First-principles data

[DD-RSH-CAM] ferroelectric orthorhombic hafnia, Ti-on-Hf substitution (remark: this method missed its lab check on levels): ZPL for capture of a valence-band hole (initial charge state -1) = 4.15 eV, Franck–Condon shift for hole capture at charge -1 = 1.15 eV, average phonon energy for hole capture in charge state -1 = 70 meV, Huang–Rhys factor S (lower bound, hole capture, q = -1) = 16.4, classical NMP hole-capture barrier (initial charge state -1) = 1.96 eV, luminescence peak if a centre of charge -1 captures a hole radiatively = 3.00 eV
[DD-RSH-CAM] hexagonal boron nitride, Sb-on-B substitution: ZPL (e⁻ capture at q = +1) = 5.33 eV, Franck–Condon relaxation energy on electron trapping by the +1 charge state = 0.83 eV, avg. phonon energy (e⁻ capture at q = +1) = 88 meV, lower bound on the HR factor for electron capture at charge +1 = 9.3, classical electron capture barrier for charge state +1 = 6.14 eV, emission maximum assuming radiative electron capture by a center of charge +1 = 4.50 eV
[r2SCAN with HSE06 band edges + a polaron self-interaction correction] alpha-gallium(III) oxide (space group R-3c), Ta-on-Ga substitution: ZPL for capture of a valence-band hole (initial charge state +1) = 4.03 eV, Franck–Condon shift for hole capture at charge +1 = 1.03 eV, average phonon energy for hole capture in charge state +1 = 79 meV, Huang–Rhys factor S (lower bound, hole capture, q = +1) = 13.1, classical NMP hole-capture barrier (initial charge state +1) = 2.18 eV, full width at half maximum of the emission band at 300 K for hole capture at charge +1 = 0.70 eV
[r2SCAN with HSE06 band edges] B-Ta2O5 (space group C2/c), Ga on Ta's site: ZPL (e⁻ capture at q = -1) = 3.51 eV, Franck–Condon relaxation energy on electron trapping by the -1 charge state = 1.48 eV, avg. phonon energy (e⁻ capture at q = -1) = 52 meV, lower bound on the HR factor for electron capture at charge -1 = 28.2, classical electron capture barrier for charge state -1 = 0.70 eV, emission bandwidth at 300 K for electron capture by a center of charge -1 = 0.75 eV
[r2SCAN with HSE06 band edges] Si2ON2 (space group Cmc21), H on N's site: ZPL (e⁻ capture at q = +2) = 4.17 eV, Franck–Condon relaxation energy on electron trapping by the +2 charge state = 1.57 eV, avg. phonon energy (e⁻ capture at q = +2) = 68 meV, lower bound on the HR factor for electron capture at charge +2 = 23.0, classical electron capture barrier for charge state +2 = 1.07 eV, emission bandwidth at 300 K for electron capture by a center of charge +2 = 0.83 eV
[DD-RSH-CAM] zinc-blende CdS (space group F-43m), interstitial Cu (remark: a lower state may be missing; this method missed its lab check on levels): ZPL (e⁻ capture at q = +2) = 2.16 eV, Franck–Condon relaxation energy on electron trapping by the +2 charge state = 0.53 eV, avg. phonon energy (e⁻ capture at q = +2) = 26 meV, lower bound on the HR factor for electron capture at charge +2 = 20.4, classical electron capture barrier for charge state +2 = 1.26 eV, emission maximum assuming radiative electron capture by a center of charge +2 = 1.63 eV
[HSE] WO3 (space group P21/c), interstitial Cu (remark: a lower state may be missing; this method missed its lab check on levels): ZPL (e⁻ capture at q = +3) = 1.69 eV, Franck–Condon relaxation energy on electron trapping by the +3 charge state = 1.20 eV
[r2SCAN+rVV10 with HSE06 band edges + a polaron self-interaction correction] cristobalite-like GeSe2 (space group I-42d), N on Se's site (remark: this method missed its lab check on levels): ZPL (e⁻ capture at q = 0) = 1.82 eV, Franck–Condon relaxation energy on electron trapping by the 0 charge state = 0.38 eV, avg. phonon energy (e⁻ capture at q = 0) = 34 meV, lower bound on the HR factor for electron capture at charge 0 = 11.3, classical electron capture barrier for charge state 0 = 1.35 eV, emission bandwidth at 300 K for electron capture by a center of charge 0 = 0.35 eV
[r2SCAN with HSE06 band edges] cubic aluminum phosphide, Cr-on-Al substitution (remark: this method missed its lab check on levels): ZPL (e⁻ capture at q = +1) = 1.43 eV, Franck–Condon relaxation energy on electron trapping by the +1 charge state = 0.28 eV, avg. phonon energy (e⁻ capture at q = +1) = 41 meV, lower bound on the HR factor for electron capture at charge +1 = 6.7, classical electron capture barrier for charge state +1 = 1.20 eV, emission bandwidth at 300 K for electron capture by a center of charge +1 = 0.31 eV
[r2SCAN with HSE06 band edges + a polaron self-interaction correction] scandium aluminum nitride ScAl7N8 (space group Cm), S-on-N substitution, ordered alloy, Wyckoff position 2a, coordinated by 4 Al at an average distance of 1.94 Å (remark: this method missed its lab check on levels): ZPL for capture of a valence-band hole (initial charge state 0) = 4.90 eV, Franck–Condon shift for hole capture at charge 0 = 0.73 eV, average phonon energy for hole capture in charge state 0 = 77 meV, Huang–Rhys factor S (lower bound, hole capture, q = 0) = 9.4, classical NMP hole-capture barrier (initial charge state 0) = 6.02 eV, full width at half maximum of the emission band at 300 K for hole capture at charge 0 = 0.58 eV
[HSE] zeta-niobium(V) oxide, Ga-on-Nb substitution (remark: a charge may not be stable): ZPL (e⁻ capture at q = -1) = 2.85 eV, Franck–Condon relaxation energy on electron trapping by the -1 charge state = 1.78 eV, avg. phonon energy (e⁻ capture at q = -1) = 49 meV, lower bound on the HR factor for electron capture at charge -1 = 36.4, classical electron capture barrier for charge state -1 = 0.16 eV, emission maximum assuming radiative electron capture by a center of charge -1 = 1.07 eV
[r2SCAN with HSE06 band edges + a polaron self-interaction correction] tetragonal BTO (space group P4mm), Si-on-Ti substitution (remark: the perfect host is probably unstable at 0 K; a charge may not be stable): ZPL (e⁻ capture at q = +1) = 2.45 eV, Franck–Condon relaxation energy on electron trapping by the +1 charge state = 1.35 eV, avg. phonon energy (e⁻ capture at q = +1) = 52 meV, lower bound on the HR factor for electron capture at charge +1 = 25.8, classical electron capture barrier for charge state +1 = 0.22 eV, emission bandwidth at 300 K for electron capture by a center of charge +1 = 0.71 eV
[r2SCAN+rVV10 with HSE06 band edges] rhombohedral molybdenum disulphide, Ge-on-S substitution, Wyckoff 3a site, 3-fold coordinated by Mo, mean neighbour distance 2.40 Å: ZPL for capture of a valence-band hole (initial charge state -2) = 0.94 eV, Franck–Condon shift for hole capture at charge -2 = 0.12 eV, average phonon energy for hole capture in charge state -2 = 23 meV, Huang–Rhys factor S (lower bound, hole capture, q = -2) = 5.2, classical NMP hole-capture barrier (initial charge state -2) = 1.41 eV, full width at half maximum of the emission band at 300 K for hole capture at charge -2 = 0.19 eV
[HSE] zinc-blende InAs (space group F-43m), Bi on In's site (remark: a charge may not be stable; a lower state may be missing; this method missed its lab check on levels): ZPL (e⁻ capture at q = +2) = 0.26 eV, Franck–Condon relaxation energy on electron trapping by the +2 charge state = 0.15 eV, avg. phonon energy (e⁻ capture at q = +2) = 22 meV, lower bound on the HR factor for electron capture at charge +2 = 6.8, classical electron capture barrier for charge state +2 = 0.02 eV
[HSE] rutile germania, N in an interstitial position (remark: a lower state may be missing; this method missed its lab check on levels): ZPL (e⁻ capture at q = +1) = 2.09 eV, Franck–Condon relaxation energy on electron trapping by the +1 charge state = 1.32 eV, avg. phonon energy (e⁻ capture at q = +1) = 124 meV, classical electron capture barrier for charge state +1 = 0.11 eV
[r2SCAN+rVV10 with HSE06 band edges] indium aluminum arsenide In3AlAs4 (space group P-43m), F-on-As substitution, alloy with ordered site occupancies: ZPL for capture of a valence-band hole (initial charge state +1) = 0.63 eV, Franck–Condon shift for hole capture at charge +1 = 0.80 eV, average phonon energy for hole capture in charge state +1 = 11 meV, Huang–Rhys factor S (lower bound, hole capture, q = +1) = 72.9, classical NMP hole-capture barrier (initial charge state +1) = 0.01 eV